Computed values

| Formula | Space group | System | Functional | Remark | Surface energy [J/m²] |
|---|---|---|---|---|---|
| (001) PdTa₄ surface | Fmmm, no. 69 | 11.1 Å thick film | EAM (force field) | - | 2.0 |
| Cs2PdI2Cl4 | I4/mmm | (100) surface, 4.0 Å film | PET-OMat-S (machine-learned potential) | - | 0.1 |
| (11-20) Ag₂Ge₂LaSr surface | P-3m1, no. 164 | 4.5 Å thick film | r2SCAN+SOC | doubtful: it includes the strain energy of another functional's geometry | 1.0 |
| Ti2Ni3Si4 | Cmce | (110) surface, 7.0 Å film | WC | doubtful: it includes the strain energy of another functional's geometry | 2.2 |
| (110) In₃Te surface | P4/mmm, no. 123 | 13.9 Å thick film | HSE | doubtful: it includes the strain energy of another functional's geometry | 0.3 |
| (110) Pd₅Rh surface | P4/mmm, no. 123 | 7.7 Å thick film | OFR2 | doubtful: it includes the strain energy of another functional's geometry | 2.0 |
| (110) AgSeY₂ surface | Cmcm, no. 63 | 3.9 Å thick film | GGA-PBEsol | - | 1.2 |
| Sc2N | I41/amd | (001) surface, 4.7 Å film | PET-OMAD-S (machine-learned potential) | - | 1.2 |
| (010) GaIr₃Zn₂ surface | Cmmm, no. 65 | 6.4 Å thick film | SevenNet-0 (machine-learned potential) | - | 1.7 |
| Sr2MgSn | Fm-3m | (110) surface, 11.3 Å film | HISS | doubtful: it includes the strain energy of another functional's geometry | 0.5 |
| (100) Cd₄MgS₃Te₂ surface | I-4m2, no. 119 | 8.6 Å thick film | PET-OMat-S+D3(BJ) (machine-learned potential) | - | 0.5 |
| Y8ZnAl2 | C2/m | (100) surface, 8.8 Å film | GGA-PBEsol | - | 1.3 |
| Ca4PtAu | P4/mmm | (101) surface, 12.1 Å film | HSE | doubtful: it includes the strain energy of another functional's geometry | 0.4 |
| (100) CaGa₃Mg surface | I-4m2, no. 119 | 8.5 Å thick film | r2SCAN-L | doubtful: it includes the strain energy of another functional's geometry | 0.9 |
| (10-10) BaInRh₂ surface | R-3m, no. 166 | 8.0 Å thick film | MS-PBEl | doubtful: it includes the strain energy of another functional's geometry | 1.1 |
| (010) Ag₅MgPd₆ surface | Cmmm, no. 65 | 18.0 Å thick film | GGA-PBEsol | - | 1.5 |
| Mg5PdCu4 | P4/mmm | (110) surface, 8.8 Å film | r2SCAN+SOC | doubtful: it includes the strain energy of another functional's geometry | 1.1 |
| Mg2AgInSe4 | Cm | (010) surface, 4.3 Å film | PET-OMAD-S (machine-learned potential) | - | 0.3 |
| (100) F₃InMn surface | Ama2, no. 40 | 8.1 Å thick film | PET-OMat-S (machine-learned potential) | not the ground state | 0.2 |
| (001) CTe₂Y₄ surface | C2/m, no. 12 | 7.3 Å thick film | LDA | doubtful: it includes the strain energy of another functional's geometry | 0.6 |
| (100) S₃Sr surface | P-42₁m, no. 113 | 6.7 Å thick film | mBEEF | doubtful: it includes the strain energy of another functional's geometry | 0.2 |
| Ti2Ge | P4/nmm | (100) surface, 11.0 Å film | optB88-vdW | doubtful: it includes the strain energy of another functional's geometry | 2.1 |
| (100) CrRu₃ surface | Pmmn, no. 59 | 8.4 Å thick film | GGA-PBEsol | - | 2.8 |
| (110) Co₂FeNi₂Pt₅ surface | P2/m, no. 10 | 9.2 Å thick film | EAM (force field) | - | 2.7 |